otherwise bare Si(001)-(2×1) strained −3.0% in plane, reaction H* + H* → H2(g) (recombinative desorption) at neighbouring atoms of two dimers in one row (Si-H and Si-H), A = 2.22 nm² per surface cell
functional: transition-state theory on RPBE//r²SCAN+rVV10
remark: r2SCAN+rVV10 missed its lab check on barriers; a state with two lone dangling bonds may have a lower, spin-polarized form
log10 of the rate coefficient for crossing the barrier, in s⁻¹, at 400 °C: 1.5
log10 of the rate coefficient for crossing the barrier, in s⁻¹, at 600 °C: 4.2
log10 of the rate coefficient for crossing the barrier, in s⁻¹, at 800 °C: 6.0
log10 of the rate coefficient for crossing the barrier, in s⁻¹, at 1000 °C: 7.1

OH-terminated a-SiO₂, 4.1 OH/nm², etch step (*O)2Si(OH)2 + H2O(g) + H2O(g) → (*O)Si(OH)3 + *OH + H2O(g) (H2O breaking the Si-O back bond, with a second H2O as the proton's relay), initial d(Si–O) = 1.60, 1.63, 1.64, 1.64 Å at one Si site, 1.45 nm² supercell
functional: transition-state theory on ωB97M-V//r²SCAN+rVV10 with a CCSD(T) cluster correction
remark: r2SCAN+rVV10 missed its lab check on barriers; a higher saddle may lie on the way; one patch of a glass that a learned potential made; one site of one small amorphous model; the surface is metastable, as it has a lower form
log10 of the first-order rate constant in s⁻¹ for reaction of the adsorbed reactant at 25 °C: -11.7
log10 of the first-order rate constant in s⁻¹ for reaction of the adsorbed reactant at 250 °C: -2.6
log10 of the first-order rate constant in s⁻¹ for reaction of the adsorbed reactant at 600 °C: 2.2

otherwise H-covered Si(001)-2×1, reaction H2O(g) → OH* + H* (dissociative adsorption) at the two atoms of one dimer (bare Ge and bare Ge), 2.36 nm² cell
functional: transition-state theory on HSE06-D3(BJ)//r²SCAN+rVV10
remark: r2SCAN+rVV10 missed its lab check on barriers
log₁₀ of the first-order rate constant for reaction from the adsorbed state, in s⁻¹, at 800 °C: 8.8
log₁₀ of the first-order rate constant for reaction from the adsorbed state, in s⁻¹, at 1000 °C: 9.3